DFT results

## CsLi2I3 (cesium lithium iodide) [P-4m2, #115]
PBEsol results
shear modulus (Hill average): 6.53 GPa
Young's modulus (Hill average): 17.09 GPa
elastic constant C11: 24.76 GPa
elastic constant C12: 7.71 GPa
elastic constant C13: 12.01 GPa

## In8Al2P8BiSb [Pm, #6]
PET-MAD-S 1.6 (machine-learned potential) results
shear modulus (Hill average): 27.22 GPa
Young's modulus (Hill average): 71.00 GPa
Poisson's ratio (Hill average): 0.304
longitudinal speed of sound in a polycrystal: 4.473 km/s
transverse speed of sound in a polycrystal: 2.373 km/s
elastic Debye temperature: 264.4 K